Q: What does DFT-LDA give for the (11-20) surface of Cs2Rb2HgBi2 in R-3m (9.5 Å film) (remark: doubtful: it includes the strain energy of another functional's geometry)?
A: The surface energy per unit area is 0.24 J m-2.

Q: What does MACE-MPA-0 (machine-learned potential) give for the (0001) surface plane of SnNi2Se3 in P-3m1 (film thickness 5.1 Å)?
A: The surface energy per unit area is 0.24 J m-2.

Q: What does HSEsol give for the (10-10) surface plane of Ca2Pd6As3 in P-62m (film thickness 12.6 Å) (remark: doubtful: it includes the strain energy of another functional's geometry)?
A: The surface energy per unit area is 0.96 J m-2.

Q: What does PET-OMAD-S (machine-learned potential) give for the (010) surface plane of Pd6Cu5Ge in Cmmm (film thickness 6.3 Å)?
A: The surface energy per unit area is 1.62 J m-2.

Task: estimate the MACE-MPA-0 (machine-learned potential) result for the (100) surface plane of Cu2HgSiS4 in I-42m (film thickness 10.8 Å).
Answer: surface energy per unit area 0.42 J m-2

Task: estimate the GGA-PBEsol result for the (100) surface of In3Ga2As5 in C2 (18.7 Å film).
Answer: surface energy per unit area 0.89 J m-2

Task: estimate the HSE result for the (11-20) surface of Ta4GaAlC2 in P-6m2 (4.6 Å film) (remark: doubtful: it includes the strain energy of another functional's geometry).
Answer: surface energy per unit area 2.82 J m-2

Q: What does GGA-PBEsol give for the (11-20) surface plane of MgHg3ZnTe5 in R3m (film thickness 6.8 Å)?
A: The surface energy per unit area is 0.24 J m-2.

Q: What does r²SCAN give for the (010) surface plane of wolframite-type ScNbO4 in P2/c (film thickness 17.0 Å) (remark: doubtful: the cells may differ in a second way, such as a distortion that only some of them made, so their differences needn't come from the stated change)?
A: The surface energy per unit area is 0.96 J m-2.

Q: What does r²SCAN give for the (010) surface plane of wurtz-stannite Ag2ZnSiS4 (film thickness 13.8 Å)?
A: The surface energy per unit area is 0.26 J m-2.

Task: estimate the r2SCAN+rVV10 result for the (100) surface plane of Co4Ni5 in I4/mmm (film thickness 3.7 Å) (remark: doubtful: it includes the strain energy of another functional's geometry).
Answer: surface energy per unit area 2.84 J m-2

Q: What does HSE12 give for the (010) surface plane of SrSnS2 in Pmn21 (film thickness 11.8 Å) (remark: doubtful: it includes the strain energy of another functional's geometry)?
A: The surface energy per unit area is 0.34 J m-2.

Task: estimate the GGA-PBEsol result for the (010) surface plane of Ba2Au6AgZn in C2/m (film thickness 6.9 Å).
Answer: surface energy per unit area 0.65 J m-2

Q: What does r²SCAN give for the (100) surface plane of Cd4HgS3Se2 in Imm2 (film thickness 8.4 Å)?
A: The surface energy per unit area is 0.36 J m-2.

Task: estimate the HISS result for the (001) surface plane of AgInSn3 in C2/m (film thickness 11.6 Å) (remark: doubtful: it includes the strain energy of another functional's geometry).
Answer: surface energy per unit area 0.43 J m-2

Task: estimate the GGA-PBEsol result for the (11-20) surface plane of Lu2O2Se in P-3m1 (film thickness 5.6 Å).
Answer: surface energy per unit area 1.26 J m-2

Task: estimate the EAM (force field) result for the (001) surface plane of Pd4Au in Immm (film thickness 6.9 Å).
Answer: surface energy per unit area 1.75 J m-2

Task: estimate the r2SCAN+D3(BJ) result for the (110) surface plane of HfZr3NbN5 in I4mm (film thickness 9.0 Å) (remark: doubtful: the cells may differ in a second way, such as a distortion that only some of them made, so their differences needn't come from the stated change).
Answer: surface energy per unit area 1.86 J m-2

Task: estimate the HSE result for the (10-10) surface plane of Pt5Al in P-62m (film thickness 16.6 Å) (remark: doubtful: it includes the strain energy of another functional's geometry).
Answer: surface energy per unit area 1.94 J m-2

Task: estimate the r²SCAN result for the (101) surface plane of Co2ZnAl3 in P4/mmm (film thickness 10.9 Å) (remark: doubtful: it includes the strain energy of another functional's geometry).
Answer: surface energy per unit area 2.05 J m-2

Task: estimate the GGA-PBEsol result for the (100) surface of InAl2NP2 in Imm2 (9.4 Å film).
Answer: surface energy per unit area 0.98 J m-2

Task: estimate the HSE result for the (010) surface plane of TiTaMo4 in Cmmm (film thickness 9.5 Å) (remark: doubtful: it includes the strain energy of another functional's geometry).
Answer: surface energy per unit area 4.42 J m-2

Task: estimate the HSE result for the (001) surface plane of TaCuGe in Pnma (film thickness 3.7 Å) (remark: doubtful: it includes the strain energy of another functional's geometry).
Answer: surface energy per unit area 2.00 J m-2

Q: What does DFT-LDA give for the (11-20) surface of InAl3P2Sb2 in R3m (10.5 Å film) (remark: doubtful: it includes the strain energy of another functional's geometry)?
A: The surface energy per unit area is 0.68 J m-2.

Q: What does GGA-PBEsol give for the (11-20) surface plane of Na2ThF6 in P-31m (film thickness 5.6 Å)?
A: The surface energy per unit area is 0.32 J m-2.

Q: What does PET-MAD-S 1.6 (machine-learned potential) give for the (100) surface plane of TiAl6 in C2/m (film thickness 9.5 Å)?
A: The surface energy per unit area is 1.10 J m-2.

Task: estimate the r2SCAN+SOC result for the (101) surface plane of Sc5Ru4Au in P4/mmm (film thickness 9.4 Å) (remark: doubtful: it includes the strain energy of another functional's geometry).
Answer: surface energy per unit area 2.23 J m-2

Q: What does HSE give for the (001) surface plane of BaIr4Ge6 in I-42m (film thickness 9.0 Å) (remark: doubtful: it includes the strain energy of another functional's geometry)?
A: The surface energy per unit area is 1.13 J m-2.

Q: What does GAM give for the (001) surface plane of InSb in P42/mnm (film thickness 11.6 Å) (remark: doubtful: it includes the strain energy of another functional's geometry)?
A: The surface energy per unit area is 0.26 J m-2.

Q: What does vdW-DF-cx+SOC give for the (100) surface of U2Fe2Sn in P4/mbm (3.6 Å film) (remark: doubtful: it includes the strain energy of another functional's geometry)?
A: The surface energy per unit area is 2.13 J m-2.

Task: estimate the r2SCAN+D3(BJ) result for the (100) surface plane of Cd3SnSe4 in I-42m (film thickness 12.5 Å) (remark: doubtful: it includes the strain energy of another functional's geometry).
Answer: surface energy per unit area 0.63 J m-2

Task: estimate the r²SCAN result for the (10-11) surface of IrPt in R-3m (7.1 Å film).
Answer: surface energy per unit area 2.25 J m-2